Ba6Zn2Ga (I4/mmm) by r²SCAN+rVV10 (remark: the magnetic order is undecided) -> largest local moment 0.09 μB, μ_0M 0.01 T, magnitude of the spin polarisation of the Fermi-level density of states 1 %, lowest energy among non-FM spin configurations, referenced to FM 3 meV per magnetic atom
S (P3221) by r²SCAN+rVV10 -> compression modulus 19 GPa; vs observed: S (orthorhombic, Fddd): bulk modulus 7.7 GPa
2H-CuYO2 (P6_3/mmc) by r²SCAN -> compression modulus 128 GPa
Li4Mn3Ti5O16 (lithium manganese titanium oxide) (Pm) by r²SCAN+U -> calculated E_g^dir 1.30 eV